At the DFT (r2SCAN) level, bismutohauchecornite (Ni9Bi2S8) shows a ΔH_f of -0.40 eV/atom.

At the r2SCAN+rVV10 level, Hg3Te2Cl2 (space group I213, No. 199) shows a ΔH_f of -0.55 eV/atom.

At the DFT (r2SCAN) level, TiMg6O8 (space group Cmcm, No. 63) shows a ΔH_f of -3.03 eV/atom.

At the DFT (PBEsol) level, V5Zn6Li6SbO24 (space group P1, No. 1) shows a ΔH_f of -2.05 eV/atom.

At the DFT (r2SCAN) level, Pd4AuHg3 (space group P4/mmm) shows a ΔH_f of -0.23 eV/atom.

According to HSEsol, In23HgBeAg7As16Se16 (space group P1, No. 1) has a ΔH_f of -0.43 eV/atom.

At the DFT (r2SCAN) level, HgCdSi2As4 (space group Pc) shows a ΔH_f of -0.12 eV/atom.

At the r2SCANh level, RuCuBa2O6 (space group P63/mmc, No. 194) shows a ΔH_f of -1.87 eV/atom.